We ran PBEsol on Ir3Si (space group No. 221) and found that its density of electronic states g(E) within roughly 0.2 eV on either side of the Fermi level is 0.926 states/eV per atom, its mean magnitude of the group velocity on the Fermi surface is 3.003 10⁵ m/s, its GH is 150.7 GPa, its E_VRH is 392.5 GPa, its single-crystal elastic constant C11 is 475.2 GPa and its single-crystal elastic constant C12 is 257.8 GPa.